Computed values

r2SCAN run on Ag_Ru at the Σ5(310)[001] STGB in RuAl (CsCl structure), 1.18 solute atoms per nm² (remark: not checked against measurements; the solute's site lies off the boundary plane) finished: segregation energy at the most favorable site relative to the corresponding bulk RuAl site, negative if segregating = -0.02 eV